First-principles data

gas-phase proton-transfer reaction Hf(OH)$_{3}$F + H$_{2}$O → Hf(OH)$_{4}$ + HF
functional: CCSD(T)//ωB97X-D3(BJ)
remark: the same calculation in ωB97M-V missed its lab check on transition metals' reaction enthalpies
ΔH$_{r}$(T = 298 K): 51.6 kJ mol⁻¹